crystal; symmetry; system; method; remark; configurational energy (P-4m2 ordering taken as zero) [meV/atom]
Ta2OsIr2NiZn2; C2; -; DFT-PBEsol; doubtful; 6.814
orthorhombic Cd1 Mg2 Te4 Zn1; No. 25; -; SCAN+rVV10; doubtful: it includes the strain energy of another functional's geometry; -3.317
orthorhombic As2 Ga4 N1 P1; No. 25; -; DFT-HSE06; doubtful: it includes the strain energy of another functional's geometry; -5.857
orthorhombic Ir3 Ni1 Si2; No. 72; -; r2SCAN-L; doubtful: it includes the strain energy of another functional's geometry; 12.79
cubic Ag1 Ga1 Te2; No. 216; -; PET-OMAD-S (machine-learned potential); -; 65.69
Cs3RbSe2; I-42d; -; DFT-HSE06; -; -1.046
CuInSe2; Ima2; C2 order; DFT-HSE06; doubtful: it includes the strain energy of another functional's geometry; 32.31
tetragonal Cd1 Hg1 Se1 Te1; No. 115; Pmm2 ordering, 33% unlike pairs; PET-OMat-S (machine-learned potential); -; 1.080